First-principles data

ScO2 (space group C2/m) by HSE06 hybrid DFT (remark: without LO-TO splitting) => highest zone-center phonon 1044 cm-1